Computed values

Calculations on Co5Ni2Ge4 in #156 with PBEsol yield a formation energy of -0.2 eV per atom. With r2SCAN, we obtain for moncheite (PtTe2) (+2% biaxial strain in the (0001) plane) a density of states within about 0.2 eV of the Fermi level of 0.399 states/eV per atom, a mean Fermi velocity of 5.061 10⁵ m/s, an energy relative to the unstrained cell of 10.08 meV/atom and a mean in-plane stress, positive in tension of 3.064 GPa. With PBEsol, we obtain for RuNiAl2 in P4/mmm a bulk modulus of 192 GPa. Calculations on NbSe in #187 with r2SCAN yield a volume of 18 Å³ per atom.